## bare Mo(110), reaction [C3H4F3S]* + MoO2Cl2 → Cl* + [C3H4F3S]MoO2Cl at a full inhibitor layer of CF3C2H4SH (bound by CF3C2H4SH → C3H4SF3* + ½ H2; 5.9 per nm²), 1.54 nm² cell
r2SCAN+rVV10 results
remark: not checked against measurements
reaction energy from the separated reactants to the separated products: 1.06 eV

## hydroxylated monoclinic HfO2(-111), with 2.3 terminal OH and 2.3 bridging OH per nm², reaction BuSH → SBu* + H* (by S-H scission; BuSH = butanethiol), 1.31 nm² cell
optB88-vdW//r2SCAN+rVV10 results
remark: r2SCAN+rVV10 missed its lab check on barriers
activation barrier from the adsorbed state: 0.13 eV
apparent barrier (transition state vs. separated reactants): -1.12 eV